Simulation summary

Calculations on Ti2Mn [I4/mmm] with PBEsol+DMFT yield a maximum PM-phase persistent d-shell moment of 0.271 μB, a max. d-shell μ_inst of 1.850 μB and a quasiparticle mass renormalisation of 1.244.

Calculations on beta-V2N [P-31m] with PBEsol+DMFT yield a maximum PM-phase persistent d-shell moment of 0.137 μB, a max. d-shell μ_inst of 1.806 μB and a quasiparticle mass renormalisation of 1.300.

With PBEsol+DMFT, we obtain for anti-CdI2-type Ti2O [P-3m1] a maximum PM-phase persistent d-shell moment of 0.034 μB, a max. d-shell μ_inst of 1.575 μB and a quasiparticle mass renormalisation of 1.220.

With PBEsol+DMFT, we obtain for PdCoB2 [Pmc2_1] ((1,1) superlattice) a maximum PM-phase persistent d-shell moment of 0.207 μB, a max. d-shell μ_inst of 1.431 μB and a quasiparticle mass renormalisation of 1.319.

With PBEsol+DMFT, we obtain for VMoWSi3C6 [P3m1] (1 + 1 superlattice) a maximum PM-phase persistent d-shell moment of 0.166 μB, a max. d-shell μ_inst of 1.744 μB and a quasiparticle mass renormalisation of 1.098.

With PBEsol+DMFT, we obtain for NiAs-type TiSe a maximum PM-phase persistent d-shell moment of 0.263 μB, a max. d-shell μ_inst of 1.666 μB and a quasiparticle mass renormalisation of 1.360.

Calculations on Cr2B3 [Cmcm] with PBEsol+DMFT yield a maximum PM-phase persistent d-shell moment of 0.348 μB, a max. d-shell μ_inst of 1.912 μB and a quasiparticle mass renormalisation of 1.313.

Calculations on TiHfAs [I4/mmm] ((1,1) superlattice) with PBEsol+DMFT yield a maximum PM-phase persistent d-shell moment of 0.234 μB, a max. d-shell μ_inst of 1.664 μB and a quasiparticle mass renormalisation of 1.160.

Calculations on Ir3Co3Ti2 [R-3m] ((1,1) superlattice) with PBEsol+DMFT yield a maximum PM-phase persistent d-shell moment of 0.400 μB, a max. d-shell μ_inst of 1.584 μB and a quasiparticle mass renormalisation of 1.446.

With PBEsol+DMFT, we obtain for InCrFBrCl [Pmmm] (3 + 3 superlattice) a maximum PM-phase persistent d-shell moment of 3.917 μB and a max. d-shell μ_inst of 3.953 μB.

With PBEsol+DMFT, we obtain for VB [Pnma] a maximum PM-phase persistent d-shell moment of 0.000 μB, a max. d-shell μ_inst of 1.764 μB and a quasiparticle mass renormalisation of 1.176.

Calculations on Ag2TiHf [P2_1/m] ((2,2) superlattice) with PBEsol+DMFT yield a maximum PM-phase persistent d-shell moment of 0.081 μB, a max. d-shell μ_inst of 1.655 μB and a quasiparticle mass renormalisation of 1.073.

With PBEsol+DMFT, we obtain for CoTa [Pm-3m] (remark: not the ground state) a maximum PM-phase persistent d-shell moment of 0.698 μB, a max. d-shell μ_inst of 1.551 μB and a quasiparticle mass renormalisation of 1.924.

Calculations on TiPdSi [Pnma] with PBEsol+DMFT yield a maximum PM-phase persistent d-shell moment of 0.086 μB, a max. d-shell μ_inst of 1.630 μB and a quasiparticle mass renormalisation of 1.158.

Calculations on Ti4CO2N [P4/mmm] ((1,1) superlattice) with PBEsol+DMFT yield a maximum PM-phase persistent d-shell moment of 0.190 μB, a max. d-shell μ_inst of 1.506 μB and a quasiparticle mass renormalisation of 1.283.

With PBEsol+DMFT, we obtain for SnCuNiCo [Amm2] ((1,1) superlattice) a maximum PM-phase persistent d-shell moment of 0.392 μB, a max. d-shell μ_inst of 1.432 μB and a quasiparticle mass renormalisation of 1.595.

With PBEsol+DMFT, we obtain for PtTi2 [I4/mmm] a maximum PM-phase persistent d-shell moment of 0.071 μB, a max. d-shell μ_inst of 1.631 μB and a quasiparticle mass renormalisation of 1.134.

With PBEsol+DMFT, we obtain for Fe3CoPd2 [P2/m] a maximum PM-phase persistent d-shell moment of 2.546 μB and a max. d-shell μ_inst of 2.774 μB.

With PBEsol+DMFT, we obtain for Sr2FeRuO6 [Fm-3m] a maximum PM-phase persistent d-shell moment of 4.588 μB and a max. d-shell μ_inst of 4.628 μB.

With PBEsol+DMFT, we obtain for CoSeS [Pmn2_1] (remark: doubtful: the result may owe much to the strain of another method's geometry) a maximum PM-phase persistent d-shell moment of 0.723 μB and a quasiparticle mass renormalisation of 2.394.

With PBEsol+DMFT, we obtain for NbTaS4 [P-6m2] ((1,1) superlattice) a maximum PM-phase persistent d-shell moment of 0.259 μB, a max. d-shell μ_inst of 1.691 μB and a quasiparticle mass renormalisation of 1.096.

Calculations on RhAuS2 [P2/c] with PBEsol+DMFT yield a maximum PM-phase persistent d-shell moment of 0.023 μB and a max. d-shell μ_inst of 1.164 μB.

Calculations on Fe2WMoTa4 [P4/mmm] ((2,2) superlattice) with PBEsol+DMFT yield a maximum PM-phase persistent d-shell moment of 0.486 μB, a max. d-shell μ_inst of 1.782 μB and a quasiparticle mass renormalisation of 1.376.

With PBEsol+DMFT, we obtain for TiHfGe2O8 [P2/c] ((2,2) superlattice) a maximum PM-phase persistent d-shell moment of 0.014 μB and a max. d-shell μ_inst of 1.149 μB.

Calculations on Rh5Ir5Mn2 [Pmmm] ((1,1) superlattice) with PBEsol+DMFT yield a maximum PM-phase persistent d-shell moment of 2.713 μB and a max. d-shell μ_inst of 3.150 μB.

Calculations on CuAl2-type Cr2B with PBEsol+DMFT yield a maximum PM-phase persistent d-shell moment of 0.209 μB, a max. d-shell μ_inst of 1.913 μB and a quasiparticle mass renormalisation of 1.247.

With PBEsol+DMFT, we obtain for A15 Nb3Ge [Pm-3n] a maximum PM-phase persistent d-shell moment of 0.159 μB, a max. d-shell μ_inst of 1.729 μB and a quasiparticle mass renormalisation of 1.120.

With PBEsol+DMFT, we obtain for NiBaS3 [P6_3/mmc] a maximum PM-phase persistent d-shell moment of 0.014 μB and a max. d-shell μ_inst of 1.103 μB.

With PBEsol+DMFT, we obtain for an isolated sheet of NbS2H (two monolayers stacked with a 180° twist, sulfur above niobium) a maximum PM-phase persistent d-shell moment of 0.069 μB and a max. d-shell μ_inst of 1.644 μB.

Calculations on 1T-NbS2 with PBEsol+DMFT yield a maximum PM-phase persistent d-shell moment of 0.157 μB, a max. d-shell μ_inst of 1.674 μB and a quasiparticle mass renormalisation of 1.115.

With PBEsol+DMFT, we obtain for AlV2C MAX phase a maximum PM-phase persistent d-shell moment of 0.149 μB, a max. d-shell μ_inst of 1.791 μB and a quasiparticle mass renormalisation of 1.214.

Calculations on TiCr2Te2Se2 [Cm] ((1,1) superlattice) with PBEsol+DMFT yield a maximum PM-phase persistent d-shell moment of 3.857 μB and a max. d-shell μ_inst of 4.007 μB.